Computed values

| formula | space group | functional | result |
|---|---|---|---|
| BaAg3Sb2 | P-3m1 | r2SCAN+rVV10 | mean Bader atomic volume of barium 28.5 Å3; mean Bader atomic volume of silver 20.0 Å3; mean Bader atomic volume of antimony 32.5 Å3 |
| orthorhombic Pt3Co | Imm2, #44 | r²SCAN | Fermi-level DOS including spin-orbit effects 1.03 per eV per atom; SOC-corrected cohesive energy 5.04 eV/atom |
| triclinic C22H26N4O4 | P-1, #2 | r2SCAN+rVV10 | stiffness matrix element C11 34.9 GPa; stiffness matrix element C12 6.8 GPa; stiffness matrix element C13 20.9 GPa; stiffness matrix element C22 14.5 GPa; stiffness matrix element C23 12.2 GPa; stiffness matrix element C33 57.0 GPa |
| orthorhombic ZrCuBa2S5 | Cmc21, #36 | r2SCAN+rVV10 | Ba 5d partial density of states at the Fermi level per eV per Ba atom 0.049; Cu 3d partial density of states at the Fermi level per eV per Cu atom 0.98; Zr 4d partial density of states at the Fermi level per eV per Zr atom 0.092; S 3p partial density of states at the Fermi level per eV per S atom 0.46 |
| orthorhombic InAsO4 | Pnma, #62 | r²SCAN | stiffness matrix element C44 53.7 GPa; stiffness matrix element C55 33.9 GPa; stiffness matrix element C66 56.7 GPa |
| orthorhombic GaMnBa2Se5 | Cmc21, #36 | r2SCAN+rVV10 | volume per atom 27.4 Å³/atom |
| orthorhombic PtMn3Ti4 | Pmmm, #47 | r²SCAN | nearest-neighbour Ti–Mn distance 2.49 angstrom; nearest-neighbour Ti–Pt distance 2.65 angstrom |
| tetragonal BiCaO2At | I4mm, #107 | r2SCAN shifted to the HSE06 gap with spin–orbit coupling | calculated offset of the absorption onset above the band gap 0.07 eV; photon energy at which the direct absorption coefficient reaches 10 μm⁻¹ 2.99 eV; direct absorption coefficient at 589 nm 8.5 per μm; ideal solar conversion efficiency of a 0.5 micron thick PV cell without phonon-assisted absorption 30.1 % |
| trigonal Bi2Ag2SrBa | P-3m1, #164 | r2SCAN+rVV10 | N(EF) 0.006 per eV per atom |
| K3Nb3O6(BO3)2 | P-62m | r2SCAN with spin–orbit coupling | hole-band spin splitting 0.00 meV; conduction-band spin splitting 0.00 meV |
| orthorhombic Au2Pd3Mn | Cmmm, #65 | r²SCAN | interband contribution to ε2 at 3 eV 13; interband contribution to ε2 at 5 eV 5.1 |
| RbNaTl2Br4 | P2/m | r2SCAN+rVV10 | E_f -1.37 eV/atom |